Pd2Ge/AlGaN2(000-1) by r2SCAN with HSE06 band edges (remark: this method failed its lab check) -> Schottky barrier height for electrons 2.90 eV, Schottky barrier height for holes 1.28 eV
PdSi/GaP(100) by r2SCAN meta-GGA -> energy per unit interface area 0.95 J m-2
LuTl gate electrode on ZrO2 by r2SCAN meta-GGA (remark: a learned potential made the glass; this method failed a lab check: effective work function on HfO₂) -> WF_eff 3.562 eV
chalcopyrite MgGeP2(110) on a trigonal SrMg2Sb2(0001) substrate by r2SCAN+rVV10 -> work of separation (WoS) 0.79 J m-2, shortest interatomic distance across the interface 2.46 angstrom, interface dipole 0.93 eV
Pd3B/O-terminated diamond(110) by r2SCAN with HSE06 band edges (remark: this method failed its lab check) -> Schottky barrier height for electrons 3.52 eV, Schottky barrier height for holes 1.78 eV
interface of Al0.875Ga0.125As0.0625Sb0.9375 with In0.9375Al0.0625As0.875Sb0.125 on a (001) GaSb substrate by HSE06 with spin–orbit coupling -> ΔE_c (In0.9375Al0.0625As0.875Sb0.125 relative to Al0.875Ga0.125As0.0625Sb0.9375) -1.299 eV, ΔE_v (Al0.875Ga0.125As0.0625Sb0.9375 relative to In0.9375Al0.0625As0.875Sb0.125) 0.107 eV, theoretical bandgap of Al0.875Ga0.125As0.0625Sb0.9375 1.443 eV, theoretical bandgap of In0.9375Al0.0625As0.875Sb0.125 0.250 eV
PbWO4(101)/In(101) interface by r2SCAN+rVV10 (remark: this method failed a lab check: a work of adhesion's change between two substrates) -> interfacial cleavage energy 0.42 J m-2, work of adhesion (capped at twice the metal surface energy) 0.42 J m-2, wetting angle θ 100 deg
P-421m AgYTe2(101) on I41/a BaMoO4(101) by r2SCAN+rVV10 -> work of separation (WoS) 0.38 J m-2, shortest interatomic distance across the interface 2.15 angstrom, interface dipole 1.51 eV
tetragonal Ag2BaGeS4(001)/cubic GeTe(100) stack by r2SCAN+rVV10 with HSE06 band edges -> ΔE_v (Ag2BaGeS4 relative to GeTe) -0.88 eV, ΔE_c (Ag2BaGeS4 relative to GeTe) 0.46 eV
largely disordered Zn gate electrode on HfSiO4, interfacial oxygen 7 nm⁻² by r2SCAN meta-GGA (remark: a learned potential made the glass) -> workfunction of the detached gate metal 4.573 eV
tetragonal Mo3B2(100) on a tetragonal MnF2(101) substrate by r2SCAN+rVV10 -> shortest interatomic distance across the interface 2.08 angstrom, interface dipole 0.23 eV
cubic Y3Al5O12(110)/cubic KZnF3(110) stack by r2SCAN+rVV10 with HSE06 band edges -> ΔE_v (Y3Al5O12 relative to KZnF3) 1.43 eV, ΔE_c (Y3Al5O12 relative to KZnF3) 1.30 eV
Cmcm TiSi2(010) on F-43m InP(110) by r2SCAN+rVV10 (remark: this method failed a lab check: work of separation) -> work of separation (WoS) 1.79 J m-2
PtGe on GaAs(001) by r2SCAN meta-GGA -> energy per unit interface area 0.66 J m-2
monoclinic As2Se3(010)/half-Heusler TaRuSb(110) stack by r2SCAN+rVV10 with HSE06 band edges -> ΔE_v (As2Se3 relative to TaRuSb) -0.66 eV, ΔE_c (As2Se3 relative to TaRuSb) 0.06 eV
interface of ZnxMg1−xS (x = 0.5625) with Zn0.3125Mg0.6875S0.875Se0.125 on a (001) Zn0.5625Mg0.4375S substrate by HSE06 with spin–orbit coupling -> ΔE_c (Zn0.3125Mg0.6875S0.875Se0.125 relative to Zn0.5625Mg0.4375S) -0.008 eV, ΔE_v (Zn0.5625Mg0.4375S relative to Zn0.3125Mg0.6875S0.875Se0.125) 0.017 eV, theoretical bandgap of Zn0.5625Mg0.4375S 3.785 eV, theoretical bandgap of Zn0.3125Mg0.6875S0.875Se0.125 3.794 eV
tetragonal HgCdTe2(001) [zincblende (100)]/cubic BAs(100) stack by r2SCAN+rVV10 with HSE06 band edges -> ΔE_v (HgCdTe2 relative to BAs) -0.42 eV, ΔE_c (HgCdTe2 relative to BAs) -1.74 eV
Ir on GaAs(110) by r2SCAN meta-GGA -> energy per unit interface area 1.02 J m-2
trigonal Sb2Te(0001) on a paraelectric BaAl2O4(0001) substrate by r2SCAN+rVV10 (remark: this method failed a lab check: work of separation) -> work of separation (WoS) 0.42 J m-2
R-3c AlF3(10-14) on I4/mmm Na4OI2(001) by r2SCAN+rVV10 with HSE06 band edges -> ΔE_v (AlF3 relative to Na4OI2) -7.18 eV, ΔE_c (AlF3 relative to Na4OI2) -0.16 eV
Sc5Pb3/6H-SiC(0001) by r2SCAN with HSE06 band edges (remark: this method failed its lab check) -> Schottky barrier height for electrons 0.83 eV, Schottky barrier height for holes 2.08 eV
monolayer HfSe2 stacked on monolayer PtS2 by HSE06 with r2SCAN's spin-orbit shift -> theoretical bandgap of PtS2 2.621 eV, theoretical bandgap of HfSe2 1.132 eV
Fm-3m Mg2Si(111) on P63/mmc WSe2(0001) by r2SCAN+rVV10 -> work of separation (WoS) 0.43 J m-2, shortest interatomic distance across the interface 2.81 angstrom, interface dipole -0.89 eV
crystalline TaWN2 gate electrode on HfO2, interfacial oxygen 2 nm⁻² by r2SCAN meta-GGA (remark: a learned potential made the glass; this method failed its lab check) -> WF_eff 5.132 eV
tetragonal SnO2(100) on a tetragonal PdS(101) substrate by r2SCAN+rVV10 -> work of separation (WoS) 0.85 J m-2, shortest interatomic distance across the interface 2.07 angstrom, interface dipole 0.94 eV
monolayer MoSeTe stacked on monolayer ZrSeS by HSE06 with r2SCAN's spin-orbit shift (remark: unreliable, as it has next to no gap) -> theoretical bandgap of ZrSeS 1.376 eV, theoretical bandgap of MoSeTe 1.592 eV
Ga0.7Al0.3O0.91N0.39/InAlAs2 by r2SCAN with hybrid band edges (remark: a learned potential made the glass; this method failed its lab check) -> electron tunneling barrier 0.018 eV, hole tunneling barrier 2.652 eV
cubic BeS(111)B/monoclinic V2O5(001) stack by r2SCAN+rVV10 with HSE06 band edges -> ΔE_v (BeS relative to V2O5) 1.75 eV, ΔE_c (BeS relative to V2O5) 3.00 eV
cubic Laves phase ZrW2(110) on a cubic BN(110) substrate by r2SCAN+rVV10 (remark: this method failed a lab check: work of separation) -> work of separation (WoS) 2.78 J m-2
rhombohedral Bi(0001) on a fcc Co(111) substrate by r2SCAN+rVV10 -> work of separation (WoS) 1.38 J m-2, shortest interatomic distance across the interface 2.62 angstrom, Φ(Bi) − Φ(Co) -1.21 eV
Rh3Te2/Si(110) by r2SCAN meta-GGA -> energy per unit interface area -0.69 J m-2
Zr5Si3 on AlGaSb2(001) by r2SCAN with HSE06 band edges (remark: this method failed a lab check: a barrier's change between two contacts on one III–V crystal; this method failed a lab check: a barrier's change between two nitrides or other such compounds on Si or Ge) -> Schottky barrier height for electrons 0.52 eV, Schottky barrier height for holes 0.33 eV